{"compound": "Cu₂CdSiSeS₃", "space_group": "Cm", "system": "Li dopant on a Cd site (LiCd)", "method": "r²SCAN with HSE06 band edges", "(-/0) acceptor level above the valence band [eV]": 0.12, "(-/0) acceptor level below the conduction band [eV]": 1.97}
{"compound": "Cu3Nb2O8", "space_group": "P-1", "system": "Cu and Nb on each other's sites, charge: 0", "method": "r²SCAN", "E_f (close antisite pair) [eV]": 2.27}
{"compound": "Sb₂O₅ (antimonic oxide)", "space_group": "C2/c", "system": "(100) face, terminated by O over Sb, from the bulk band edges", "method": "r²SCAN", "conduction band minimum below the vacuum level [eV]": 6.7}
{"compound": "(101)-oriented Ag₂CdSnSe₂S₂ surface", "space_group": "Fmm2", "system": "terminated by S over CdSn, from the bulk band edges", "method": "r²SCAN+rVV10", "conduction band minimum below the vacuum level [eV]": 6.6}
{"compound": "LaTaO₄ (lanthanum orthotantalate)", "space_group": "Cmc2₁", "system": "O vacancy defect (VO), at (0, 0.09, 0.58), Wyckoff 4a", "method": "r²SCAN with HSE06 band edges", "remark": "further charges may be stable; The perfect crystal gains by a distortion that a defect or a carrier set off in the larger supercell, so it is probably unstable at 0 K, and these numbers are for the undistorted form", "no. of unpaired electrons for defect charge +2": 0.00, "no. of unpaired electrons for defect charge +1": 1, "no. of unpaired electrons for defect charge 0": 0.00}
{"compound": "hexagonal La2O3", "space_group": "P-3m1", "system": "Hf on La's site next to N on O's site", "method": "PBE0", "remark": "Hf_La–N_O(+5) may not be converged; N_O(+4) may not be converged", "pair binding energy (positive means attraction) for Hf_{La}⁺ + N_{O}⁴⁺ -> (Hf_{La}–N_{O})⁵⁺ [eV]": 0.43}
{"compound": "W-Mo compound W₃Mo", "space_group": "Immm", "system": "neutral Mo vacancy defect (VMo), molybdenum chemical potential at its upper limit", "method": "r²SCAN", "formation energy before geometry optimization [eV]": 3.68, "change in total magnetic moment [Bohr magnetons]": 0.0}
{"compound": "zirconium chromium silicide Zr₂Cr₄Si₅", "space_group": "Ibam", "system": "(101) face, terminated by Si over Zr and Si", "method": "r²SCAN", "workfunction [eV]": 4.1}
{"compound": "wurtzite aluminium nitride", "space_group": "P6₃mc", "system": "Ge–N defect pair (Ge_{Al}–Nᵢ)", "method": "r²SCAN", "(+/2+) double donor level above the valence band [eV]": 0.84, "(0/+) donor level above the valence band [eV]": 1.35, "(2-/0) transition level above the valence band [eV]": 3.90}
{"compound": "mercury cadmium selenide HgCdSe₂", "space_group": "Cm", "system": "(30-1) face, terminated by half a plane of HgCdSe₂ over HgCdSe₂, from the bulk band edges", "method": "r²SCAN+rVV10", "IP [eV]": 5.8}
{"compound": "In(NO₃)₃ (indium trinitrate)", "space_group": "Cc", "system": "Sn dopant on an In site (SnIn), host decomposition products as atomic reservoirs", "method": "r²SCAN with HSE06 band edges", "defect formation energy of the +1 charge state for EF at the valence band edge [eV]": -0.22, "defect formation energy of the 0 charge state for EF at the valence band edge [eV]": 2.77, "defect formation energy of the -1 charge state for EF at the valence band edge [eV]": 5.48}
{"compound": "cerium hafnium oxide CeHf₃O₈", "space_group": "P1", "system": "Hf vacancy defect (VHf), 1a site, fractional coordinates 0.48, 0.51, 0.95, growth limit where the defect forms most readily", "method": "r²SCAN with HSE06 band edges", "defect formation energy of the -4 charge state for EF at the valence band edge [eV]": 12.49}
{"compound": "In4As3P", "space_group": "Pmm2", "system": "P on In's site, site 1a at 0 0 0, in the growth that favours it most", "method": "r²SCAN+rVV10 with HSE06 band edges", "remark": "further charges may be stable", "formation energy (EF = Eg/2) [eV]": 1.26}
{"compound": "Si", "space_group": "Fd-3m", "system": "Sn migration by the vacancy mechanism, diamond-cubic, on Si's site, paired with a vacancy of Si, charge 0", "method": "r²SCAN", "remark": "In r2SCAN, at the lowest form, the triplet lies only +0.04 eV from the closed shell before it relaxes, and it has a path only in the smaller cell", "E_mig for 3D diffusion [eV]": 1.58}
{"compound": "orthorhombic arsenic anhydride", "system": "Li interstitial defect (Liᵢ)", "method": "HSE", "remark": "further charges may be stable", "(0/+) donor level above the valence band [eV]": 3.70, "(0/+) donor level below the conduction band [eV]": 0.07}
{"compound": "potassium mercury arsenide K₄HgAs₂", "space_group": "R-3m", "system": "(0001) face, terminated by K over As", "method": "r²SCAN+rVV10", "surface formation energy [J m-2]": 0.2}
{"compound": "Ca2Ge", "space_group": "Fm-3m", "system": "Na on Ca's site, in the growth that favours it most", "method": "r²SCAN with HSE06 band edges", "remark": "further charges may be stable", "formation energy (EF = Eg/2) [eV]": 0.75}
{"compound": "NbMo7", "space_group": "P4/mmm", "system": "(101) surface, ending in half a plane of NbMo over 2 Mo", "method": "r²SCAN", "workfunction [eV]": 3.9}
{"compound": "rock-salt lanthanum monophosphide", "method": "r²SCAN+rVV10", "shortest La–P bond length [Å]": 3.03}
{"compound": "Cu₂Al₂TeSe₃", "space_group": "C2", "system": "Co dopant on a Cu site (CoCu)", "method": "r²SCAN with HSE06 band edges", "remark": "further charges may be stable", "zero-phonon line for electron capture in charge state +1 [eV]": 1.18, "reorganisation energy λ for electron capture by a centre of charge +1 [eV]": 0.18, "average phonon energy ⟨ħω⟩ for electron trapping at a defect of charge +1 [meV]": 29, "HR factor S, lower limit (e⁻ capture, charge state +1)": 6.2, "classical electron capture barrier for charge state +1 [eV]": 1.43, "peak photon energy emitted if electron capture by the +1 charge state is radiative [eV]": 1.01}
{"compound": "MgCdGe₂As₄", "space_group": "I-4", "system": "As vacancy defect (VAs)", "method": "r²SCAN+rVV10 with HSE06 band edges", "no. of unpaired electrons for defect charge +1": 0.00, "no. of unpaired electrons for defect charge 0": 1, "no. of unpaired electrons for defect charge -1": 0.00}
{"compound": "AgHg2AlTe4", "space_group": "I-42m", "system": "(110) surface, ending in Te over 2 Hg, from the bulk band edges", "method": "r²SCAN+rVV10", "conduction band minimum below the vacuum level [eV]": 4.8}
{"compound": "Ba₃Ca₂Si₂N₆", "space_group": "C2/c", "system": "small electron polaron", "method": "r²SCAN", "remark": "no self-trapped carrier was found", "polaron binding energy [eV]": 0.00}
{"compound": "Pt-In compound Pt₃In₇", "space_group": "Im-3m", "system": "(111) face, terminated by In over Pt₃In₃", "method": "r²SCAN", "surface formation energy [J m-2]": 0.9}
{"compound": "(101)-oriented chalcopyrite CGSe surface", "system": "terminated by Se over Ga, Se and Ga, from the bulk band edges", "method": "HSE", "conduction band minimum below the vacuum level [eV]": 4.3, "lab value": "CuGaSe2 (I-42d): electron affinity 4 eV"}
{"compound": "Mg-Au-Al compound Mg₂Au₃Al", "space_group": "Cmmm", "system": "(110) face, terminated by half a plane of Au over Mg, Au and Al", "method": "r²SCAN", "surface formation energy [J m-2]": 1.0}
{"compound": "HfZrO₄ (hafnium zirconate)", "space_group": "Pc", "system": "F–Ga defect pair (FO–GaHf), ordered alloy", "method": "r²SCAN", "pair binding energy (positive means attraction) for F_{O}⁺ + Ga_{Hf}⁰ -> (F_{O}–Ga_{Hf})⁺ [eV]": 0.27, "pair binding energy (positive means attraction) for F_{O}⁺ + Ga_{Hf}⁻ -> (F_{O}–Ga_{Hf})⁰ [eV]": 0.45}
{"compound": "monoclinic wolframite-type CuWO4", "space_group": "P2/c", "system": "(100) surface, ending in half a plane of Cu over O, from the bulk band edges", "method": "HSE", "conduction band minimum below the vacuum level [eV]": 4.4}
{"compound": "Ba₃(BO₃)As", "space_group": "P6₃/mmc", "system": "Si dopant on a B site (SiB)", "method": "DD-RSH-CAM", "(0/+) donor level above the valence band [eV]": 1.09, "(0/+) donor level below the conduction band [eV]": 1.78, "(-/0) acceptor level above the valence band [eV]": 1.59, "(-/0) acceptor level below the conduction band [eV]": 1.29}
{"compound": "AgMnPO4", "space_group": "P-1", "system": "(011) surface, ending in 2 O over 2 O and Ag2MnP2, from the bulk band edges", "method": "r²SCAN+U", "conduction band minimum below the vacuum level [eV]": 3.6}
{"compound": "ZnInGaO₄ (IGZO)", "space_group": "R3m", "system": "Pb dopant on a Ga site (PbGa)", "method": "DD-RSH-CAM", "remark": "further charges may be stable", "free-to-bound emission linewidth at 300 K (hole capture in charge state 0) [eV]": 0.68}
{"compound": "Sn2P2Se6", "space_group": "P21/c", "system": "Se vacancy, site 4e at 0.1 0.19 0.94, in the growth that favours it most", "method": "r²SCAN+rVV10 with HSE06 band edges", "formation energy (EF = Eg/2) [eV]": 0.52}